Calculations on the Ca–vacancy complex (Ca(Al)–V(Al)) in alpha-aluminum(III) oxide [R3̄c] (charge -3, spin 1/2, about C1 symmetry, nucleus: Al with 6 O at 1.82 to 1.97 Å, 3.86 Å from the atom with the most spin) with DD-PBE0 on HSE06 geometries (remark: the sign means little, as η is near 1) yield a ²⁷Al nuclear quadrupole coupling constant (NQCC) of -2.61 MHz.

With DFT-HSE06, we obtain for Hf on Al's site next to Zn on Al's site in wurtzite AlN [P63mc] (charge +1, spin 1/2, about Cs symmetry, nucleus: Al with 4 N at 1.87 to 1.90 Å, 1.9 Å from the atom with the most spin, mean of 2 alike) a ²⁷Al nuclear quadrupole coupling constant (NQCC) of 4.94 MHz, an electric field gradient asymmetry parameter of 0.44, a spin-up minus spin-down electron count in the atom's Voronoi cell of -0.003 electrons, an integrated s spin density inside the atomic PAW sphere of -0.003 electrons, a local p-channel spin population (PAW-sphere projection) of -0.004 electrons and a d contribution to the site's PAW-sphere spin magnetisation of 0.003 electrons.